Simulation summary

r2SCAN meta-GGA run on BiCa₄Te₂Br (space group I4/mmm, #139), antimony on the tellurium site, substitution level 1/10 finished: lattice constant a = 6.345 Å, c = 12.81 Å, mean dopant-site bond length (CN = 6) = 3.129 Å, change in cell volume per atom = -0.204 %
rVV10 run on PdNb2Se6 (space group C2/m) finished: density of states N(E) averaged over approximately EF ± 0.4 eV = 0.249 states/eV per atom
GGA-PBEsol run on Zr2Cu2Si2AsP (space group P4mm), Fe substituting for Cu, 1 in 8 finished: density of states N(E) averaged over approximately EF ± 0.4 eV = 0.278 states/eV per atom, spin polarization near the Fermi level = -27.18 %, net spin magnetisation per cell = 1.687 μB, maximum atom-resolved spin moment = 1.630 μB
HSE03 run on Rb₅H₃Cl₂ (space group C2/m, #12), (100) surface, d_slab = 6.2 Å finished: electron affinity (EA) = 1.21 eV
MACE-MPA-0 (machine-learned potential) run on AgSb₂Te₄ (space group R-3m, #166), free-standing 2D crystal, 1-layer slab (remark: doubtful: it includes the strain energy of another functional's geometry) finished: E_form = -0.11 eV/atom
GGA-PBEsol run on Ruddlesden-Popper ZrBa₂O₄ (space group I4/mmm, #139), hydrogen on the oxygen site (next to 2 Zr), substitution level 1/20 finished: substitution energy E_sub = 5.45 eV
r2SCAN meta-GGA run on ferrosoferric oxide (Fe₃O₄) (space group Fd-3m, #227), bromine on the iron site (4-fold site), substitution level 1/12 finished: density of states N(E) averaged over approximately EF ± 0.4 eV = 0.403 states/eV per atom, spin polarization near the Fermi level = -89.62 %, net spin magnetisation per cell = 53 μB, maximum atom-resolved spin moment = 4.008 μB
vdW-DF-cx run on Sn₃Pb₄S₂Te₅ (space group P1, #1), aluminum on the tin site (next to 3 S and 3 Te), substitution level 1/6 finished: calculated maximum gap around the Fermi energy = 0.212 eV, calculated occupied-unoccupied gap = 0.000 eV
GGA-PBEsol run on Hg2Zn3Se4Te (space group R3m), (010) surface, 6.3 Å film finished: calculated energy band gap = 1.16 eV
DFT-LDA run on Ir₃HfB₄ (space group P6₃/m, #176), neutral antisite hafnium on the iridium sublattice, 32-site supercell finished: density of states N(E) averaged over approximately EF ± 0.4 eV = 0.272 states/eV per atom
r2SCAN meta-GGA run on lithium niobate-type zinc metagermanate, tantalum on the germanium site, substitution level 1/8 finished: substitution energy E_sub = -2.64 eV
r2SCAN meta-GGA run on manganese mononitride (MnN) (space group I4/mmm, #139), gold on the manganese site, substitution level 1/16 finished: substitution energy E_sub = 5.68 eV
PET-OMat-S+D3(BJ) (machine-learned potential) run on GaAlMgSe₂Te₂ (space group C2, #5) finished: volume = 28.1 Å3/atom
r2SCAN meta-GGA run on Fe₂Cs₆O₅ (space group Cm, #8), chromium on the iron site (site 1 of 2), substitution level 1/4 finished: calculated maximum gap around the Fermi energy = 0.517 eV, calculated occupied-unoccupied gap = 0.517 eV
r2SCAN meta-GGA run on MoPdP₂ (space group P6₃/mmc, #194), neutral phosphorus vacancy defect, 32-atom supercell, elemental reference states finished: ΔEf = 1.73 eV
HSE06 hybrid DFT run on MgZr3N4 (space group I4/mmm) finished: calculated energy band gap = 0.00 eV
r2SCAN meta-GGA run on GdPd2O4 (space group I41/a), neutral B interstitial, 28-atom cell, from the pure elements finished: ΔEf = -2.13 eV
r2SCAN+D3(BJ)-ATM run on V₂Te₉ (space group C2/c, #15), neutral interstitial fluorine atom, 44-site supercell (remark: doubtful: the cells may be in different spin or electronic states, so their differences needn't come from the stated change) finished: calculated occupied-unoccupied gap = 0.000 eV
SG4 run on CdK₂CsF₅ (space group Immm, #71), neutral antisite potassium on the cesium sublattice, 36-atom supercell, elemental reference states (remark: doubtful: it includes the strain energy of another functional's geometry) finished: ΔEf = 0.16 eV
SevenNet-l3i5 (machine-learned potential) run on Pt₂CoFe (space group I4/mmm, #139), (100) surface, d_slab = 7.5 Å finished: specific surface energy = 1.99 J m-2
TASK run on Ge₂SSe (space group P2₁/c, #14), free-standing 2D crystal, thickness of 2 layers finished: electron affinity (EA) = 2.96 eV
HSE06 hybrid DFT run on Cd₃SSe₂ (space group P6₃mc, #186), neutral interstitial cadmium, 48-site supercell finished: calculated occupied-unoccupied gap = 0.000 eV, net spin magnetisation per cell = 0.000 μB, maximum atom-resolved spin moment = 0.000 μB
GGA-PBEsol run on PtPdZn4 (space group C2/m), (100) surface, 16.2 Å film finished: vacuum work function = 3.97 eV
r2SCAN+SOC run on Sn₂ScLa₉ (space group P4/mmm, #123), indium on the tin site, substitution level 1/4 finished: density of states N(E) averaged over approximately EF ± 0.4 eV = 1.270 states/eV per atom